When Ar at the Σ13 (320)[001] symmetric tilt grain boundary in fcc Cu (one solute atom per 0.69 nm²) is calculated with RPBE (remark: the same calculation in r2SCAN missed its lab check), the energy change on moving the solute from a substitutional site in bulk Cu to the most stable segregation site is -1.48 eV.